Calculated properties

We ran PBEsol on r2SCAN geometries on an extra Sb atom in amorphous Ru37Ta37N26 (relaxed from the largest voids, mean over sites) (remark: not checked against measurements; a learned potential made the glass) and found that its E_sol (ref. bulk Sb) is 0.65 eV.
When the Fe_B defect in hexagonal ZrB₂ in P6/mmm is calculated with RPBE on r2SCAN geometries (remark: not checked against measurements; may not be converged with the cell's size), the solution energy of Fe relative to bulk Fe and bulk B is 3.95 eV.
When the Ir_Ti defect in hexagonal Ti₂AlN in P6₃/mmc is calculated with r2SCAN meta-GGA (remark: not checked against measurements), the solution energy of Ir relative to bulk Ir and bulk Ti is 2.44 eV.
We ran RPBE on rescaled r2SCAN geometries on S trapped at a vacancy of Si in TiSi in Pnma (S next to 7 Ti and 2 Si, including the vacancy's formation, S taken from H2S with release of H2, removed Si referred to the pure element) (remark: not checked against measurements) and found that its energy of solution ΔE_sol (ZPE not included) is 0.86 eV and its energy of dissolution (r2SCAN ZPVE included) is 0.78 eV.
We ran optB86b-vdW on r2SCAN geometries on Zr on Nb's site in NbAl3 in I4/mmm (remark: not checked against measurements) and found that its solution energy of Zr relative to bulk Zr and bulk Nb is -0.04 eV.
We ran r2SCAN meta-GGA on an additional indium atom in the amorphous Hf₄₁Si₁₁N₄₈ matrix (inserted into the largest voids, then relaxed, average over sites) (remark: not checked against measurements; a learned potential made the glass) and found that its E_sol (ref. bulk In) is 1.44 eV.
When the Cdᵢ defect in hexagonal TaSi₂ in P6₂22 is calculated with RPBE on r2SCAN geometries (remark: not checked against measurements; it pushes an atom of Si off its site), the dissolution energy of Cd, referenced to bulk Cd is 6.10 eV.
When the Ru_Si defect in orthorhombic IrSi in Pnma (element-rich limits at μi = μi(pure element) or where a vacancy formation energy reaches zero, other compounds neglected) is calculated with PBEsol on r2SCAN geometries (remark: not checked against measurements), the solution energy of Ru under Ir-rich conditions, relative to bulk Ru is 2.33 eV and the solution energy of Ru under Si-rich conditions, relative to bulk Ru is 3.79 eV.